First-principles data

According to r²SCAN on HSE06 geometries, the Ga_In-O_i complex in bixbyite indium oxide (charge +1, spin 1/2, on the In site with 6 O at a mean 2.19 Å, about C1 symmetry, nucleus: In with 6 O at 2.13 to 2.24 Å, 4.7 Å from the atom with the most spin) has a CQ(¹¹⁵In) of -84.7 MHz and a spin density integrated over the atom's Voronoi cell of 0.001 electrons.

According to r²SCAN on HSE06 geometries, the W_In-V_In complex in IGZO in P2/m, No. 10 (Ga and Zn ordered in rows, charge -1, spin 1/2, on the In site with 6 O at a mean 2.19 Å and the In site with 6 O at a mean 2.19 Å, about C1 symmetry, nucleus: In with 6 O at 2.09 to 2.25 Å, 3.27 Å from the atom with the most spin) (remark: sensitive to the k-mesh) has a CQ(¹¹⁵In) of 163 MHz and a spin density integrated over the atom's Voronoi cell of 0.027 electrons.